alpha-alumina, pair made of a Zn substitutional on Al and a C substitutional on O, charge +2, spin 1/2, about C1 symmetry, nucleus: O with 1 C at 1.42 Å and 3 Al at 1.90 to 2.16 Å, 1.42 Å from the atom with the most spin by PBEsol on HSE06 geometries → isotropic ¹⁷O hyperfine coupling a -3.72 MHz, axial ¹⁷O hyperfine coupling b (A∥ = a + 2b) -13.6 MHz, quadrupole coupling eQVzz/h of ¹⁷O -7.33 MHz, net spin on the atom (in its Voronoi cell) 0.076 electrons
rutile SnO2 (P42/mnm), Ca on Sn's site, charge -1, spin 1/2, about Cs symmetry, nucleus: O with 2 Sn at 2.12 to 2.14 Å and 1 Ca at 2.37 Å, with the most spin by DD-PBE0 on HSE06 geometries → isotropic ¹⁷O hyperfine coupling a -48.9 MHz, axial ¹⁷O hyperfine coupling b (A∥ = a + 2b) -131 MHz, quadrupole coupling eQVzz/h of ¹⁷O -14.3 MHz, net spin on the atom (in its Voronoi cell) 0.897 electrons
HfSiO4 (I41/amd), F on O's site next to La on Hf's site, charge -1, spin 1/2, about Cs symmetry, nucleus: O with 1 Si at 1.64 Å and 2 Hf at 2.08 to 2.18 Å, 1.64 Å from the atom with the most spin by r2SCAN on HSE06 geometries (remark: this charge is never the stable one; in a test radical the isotropic part was over 25% off the all-electron value) → isotropic ¹⁷O hyperfine coupling a -95.9 MHz, axial ¹⁷O hyperfine coupling b (A∥ = a + 2b) -9.97 MHz
rutile germanium dioxide (#136), pair made of a Si substitutional on Ge and a N substitutional on O, charge 0, spin 1/2, about C2v symmetry, nucleus: O with 1 Si at 1.80 Å and 2 Ge at 1.89 to 1.93 Å, 2.58 Å from the atom with the most spin, mean of 4 alike by PBEsol on HSE06 geometries → isotropic ¹⁷O hyperfine coupling a -2.74 MHz, axial ¹⁷O hyperfine coupling b (A∥ = a + 2b) -4.74 MHz, quadrupole coupling eQVzz/h of ¹⁷O 7.00 MHz, net spin on the atom (in its Voronoi cell) 0.026 electrons
orthorhombic hafnium oxide (#29), pair made of a Sc substitutional on Hf and a F substitutional on O, charge +1, spin 1/2, on the O site with 3 Hf at a mean 2.10 Å, about C1 symmetry, nucleus: O with 3 Hf at 2.03 to 2.23 Å, 2.56 Å from the atom with the most spin by HSE06 (remark: a lower, rearranged state exists; the electron may be partly the host's own) → isotropic ¹⁷O hyperfine coupling a -15.7 MHz, axial ¹⁷O hyperfine coupling b (A∥ = a + 2b) -17.1 MHz, quadrupole coupling eQVzz/h of ¹⁷O 2.20 MHz, field-gradient asymmetry η 0.81, net spin on the atom (in its Voronoi cell) 0.099 electrons, net s spin on the atom (in its PAW sphere) 0.003 electrons
h-boron nitride (#194), pair made of an O substitutional on N and a Mg substitutional on B, at the measured lattice, charge -1, spin 1/2, about Cs symmetry, nucleus: O with 2 B at 1.40 to 1.41 Å and 1 Mg at 2.01 Å, part of the defect, 3.48 Å from the atom with the most spin by r2SCAN on HSE06 geometries (remark: in a test radical the isotropic part was over 25% off the all-electron value) → isotropic ¹⁷O hyperfine coupling a -30.1 MHz, axial ¹⁷O hyperfine coupling b (A∥ = a + 2b) -4.57 MHz
rutile TiO2 (P42/mnm), Ru on Ti's site, charge +3, spin 1/2, about Cs symmetry, nucleus: O with 1 Ru at 1.84 Å and 2 Ti at 2.11 to 2.14 Å, 1.84 Å from the atom with the most spin, mean of 4 alike by HSE06 → isotropic ¹⁷O hyperfine coupling a -1.86 MHz, axial ¹⁷O hyperfine coupling b (A∥ = a + 2b) -16.9 MHz, quadrupole coupling eQVzz/h of ¹⁷O -4.00 MHz, field-gradient asymmetry η 0.54, net spin on the atom (in its Voronoi cell) 0.050 electrons, net p spin on the atom (in its PAW sphere) 0.035 electrons
α-quartz silica (#154), pair made of an interstitial Na atom and a Sn substitutional on Si, charge 0, spin 1/2, about C1 symmetry, nucleus: O with 1 Si at 1.59 Å and 1 Sn at 1.99 Å, 1.99 Å from the atom with the most spin by r2SCAN on HSE06 geometries (remark: in a test radical the isotropic part was over 25% off the all-electron value) → isotropic ¹⁷O hyperfine coupling a -104 MHz, axial ¹⁷O hyperfine coupling b (A∥ = a + 2b) -27.9 MHz
monoclinic zirconia, pair made of an interstitial F atom and a Ge substitutional on Zr, charge 0, spin 1/2, about C1 symmetry, nucleus: O with 3 Zr at 2.06 to 2.14 Å, 2.49 Å from the atom with the most spin by PBEsol on HSE06 geometries (remark: a lower, rearranged state exists) → isotropic ¹⁷O hyperfine coupling a -4.92 MHz, axial ¹⁷O hyperfine coupling b (A∥ = a + 2b) -8.52 MHz, quadrupole coupling eQVzz/h of ¹⁷O -0.80 MHz, net spin on the atom (in its Voronoi cell) 0.052 electrons
HZO (#7), pair made of a W substitutional on Hf and a Si substitutional on Hf, polar orthorhombic phase, Hf and Zr in alternate (001) planes, charge -1, spin 3/2, about C1 symmetry, nucleus: O with 1 Zr at 2.09 Å, 1 W at 2.13 Å and 1 Hf at 2.14 Å, 2.13 Å from the atom with the most spin by DD-PBE0 on HSE06 geometries → isotropic ¹⁷O hyperfine coupling a 1.75 MHz, axial ¹⁷O hyperfine coupling b (A∥ = a + 2b) 1.68 MHz, net spin on the atom (in its Voronoi cell) 0.100 electrons
magnesium oxide, pair made of a F substitutional on O and a F substitutional on O, charge +1, spin 1/2, about D2h symmetry, nucleus: O with 6 Mg at 2.09 to 2.14 Å, 2.09 Å from the atom with the most spin, mean of 4 alike by PBEsol on HSE06 geometries (remark: this charge is never the stable one) → isotropic ¹⁷O hyperfine coupling a -74.0 MHz, axial ¹⁷O hyperfine coupling b (A∥ = a + 2b) -2.04 MHz, net spin on the atom (in its Voronoi cell) 0.028 electrons
beta-gallium oxide (#12), pair made of a Ca substitutional on Ga and a C substitutional on O, charge 0, spin 1/2, on the O site with 3 Ga at a mean 1.91 Å and the Ga site with 6 O at a mean 2.00 Å, about C1 symmetry, nucleus: O with 3 Ga at 1.84 to 1.91 Å, 2.93 Å from the atom with the most spin by DD-PBE0 on HSE06 geometries → isotropic ¹⁷O hyperfine coupling a -20.4 MHz, axial ¹⁷O hyperfine coupling b (A∥ = a + 2b) -4.34 MHz, quadrupole coupling eQVzz/h of ¹⁷O 6.58 MHz, net spin on the atom (in its Voronoi cell) 0.026 electrons
A-lanthanum oxide, pair made of an Y substitutional on La and a N substitutional on O, charge 0, spin 1/2, on the O site with 6 La at a mean 2.73 Å, about Cs symmetry, nucleus: O with 4 La at 2.36 to 2.40 Å, 3.1 Å from the atom with the most spin by r2SCAN on HSE06 geometries (remark: in a test radical the isotropic part was over 25% off the all-electron value) → isotropic ¹⁷O hyperfine coupling a -1.84 MHz, axial ¹⁷O hyperfine coupling b (A∥ = a + 2b) -1.93 MHz
bixbyite In2O3 (Ia-3), Mo on In's site next to Si on In's site, charge +2, spin 1, on the In site with 6 O at a mean 2.19 Å and the In site with 6 O at a mean 2.19 Å, about C1 symmetry, nucleus: O with 1 Mo at 1.92 Å and 2 In at 2.14 to 2.17 Å, 1.92 Å from the atom with the most spin by PBEsol on HSE06 geometries → isotropic ¹⁷O hyperfine coupling a -4.14 MHz, axial ¹⁷O hyperfine coupling b (A∥ = a + 2b) -1.90 MHz, quadrupole coupling eQVzz/h of ¹⁷O 3.45 MHz, net spin on the atom (in its Voronoi cell) 0.033 electrons
C-type yttrium oxide, pair made of a Zr substitutional on Y and a Zr substitutional on Y, charge -1, spin 1/2, on the Y site with 6 O at a mean 2.28 Å and the Y site with 6 O at a mean 2.28 Å, about C1 symmetry, nucleus: O with 1 Zr at 2.16 Å and 3 Y at 2.25 to 2.32 Å, 2.16 Å from the atom with the most spin by DD-PBE0 on HSE06 geometries → isotropic ¹⁷O hyperfine coupling a -6.82 MHz, axial ¹⁷O hyperfine coupling b (A∥ = a + 2b) -3.73 MHz, quadrupole coupling eQVzz/h of ¹⁷O -0.84 MHz, net spin on the atom (in its Voronoi cell) 0.059 electrons
zircon-type ZrSiO4, pair made of a N substitutional on O and a La substitutional on Zr, charge +1, spin 1/2, about C1 symmetry, nucleus: O with 1 N at 1.37 Å, 1 Si at 1.75 Å and 1 Zr at 2.28 Å, 1.37 Å from the atom with the most spin by HSE06 (remark: a lower, rearranged state exists) → isotropic ¹⁷O hyperfine coupling a -17.8 MHz, axial ¹⁷O hyperfine coupling b (A∥ = a + 2b) -26.8 MHz, quadrupole coupling eQVzz/h of ¹⁷O -12.1 MHz, field-gradient asymmetry η 0.41, net spin on the atom (in its Voronoi cell) 0.144 electrons, net s spin on the atom (in its PAW sphere) 0.003 electrons
gallium arsenide, pair made of a Si substitutional on As and an O substitutional on As, charge -1, spin 1/2, about C1 symmetry, nucleus: O with 3 Ga at 1.98 to 2.04 Å, part of the defect, 3.05 Å from the atom with the most spin by r2SCAN on HSE06 geometries (remark: this charge is never the stable one; in a test radical the isotropic part was over 25% off the all-electron value) → isotropic ¹⁷O hyperfine coupling a -120 MHz, axial ¹⁷O hyperfine coupling b (A∥ = a + 2b) -6.66 MHz